1. YTiO$_{3}$ in Cc: r2SCAN+U ΔE$_{f}$ -3.54 eV atom⁻¹
2. Rb$_{2}$HgSn (100) surface in Cmcm: DFT (r2SCAN) IP 1.72 eV
3. HfTiCrMn3 in R-3m: DFT (r2SCAN) incompressibility 85 GPa
4. YCuAlP in Pmmn: r2SCAN+rVV10 average volume per atom 18.6 Å³ per atom
5. Ta$_{2}$MnIr$_{3}$GaGe$_{2}$ in P3m1: DFT (r2SCAN) shear modulus μ 48 GPa, E-modulus 132 GPa
6. B$_{5}$O$_{3}$N$_{3}$ in Ama2: DFT (r2SCAN) shear modulus μ 46 GPa, E-modulus 116 GPa
7. Fe$_{4}$AlGeSi$_{4}$ in P4/mmm: DFT (r2SCAN) incompressibility 197 GPa
8. Bi$_{2}$InOsO$_{7}$ in Amm2: DFT (r2SCAN) ΔE$_{f}$ -1.34 eV atom⁻¹
9. perovskite MnVO3 in Pnma: r2SCAN+U density 5.11 g/cm^3, energy relative to competing phases 57 meV/atom
10. K$_{3}$BaNb$_{2}$Mo$_{2}$O$_{12}$ in Fdd2: DFT (r2SCAN) shear modulus μ 119 GPa, E-modulus 295 GPa
11. Ba$_{4}$CaGe in P4/nmm: DFT (r2SCAN) largest local moment 0.10 μ_B, net magnetization 0.00 T, unsigned degree of spin polarisation at E$_{F}$ 0.00 %
12. SrW$_{5}$Si$_{3}$ in Pmma: DFT (r2SCAN) average volume per atom 17.8 Å³ per atom
13. BaPbSn in P2$_{1}$/m: r2SCAN+rVV10 incompressibility 37 GPa
14. Ti$_{2}$CN$_{4}$ in P-1: r2SCAN+rVV10 density 3.14 g/cm^3, energy relative to competing phases 84 meV/atom, cohesive energy per atom 6.36 eV atom⁻¹, electronic density of states at the Fermi level N(E$_{F}$) 0.15 per eV per atom
15. Mo$_{2}$Mn$_{4}$Al$_{3}$C$_{3}$ in Cmcm: DFT (r2SCAN) shear modulus μ 96 GPa, E-modulus 220 GPa
16. AcRuO3 in Pm-3m, double counting: following, kelvin: 600: r2SCAN+DMFT at 600 K proportion of states on the magnetic ions at the poorer edge of the DMFT band gap, defined as 0 if the gap is absent or set by a broad band 0.00 %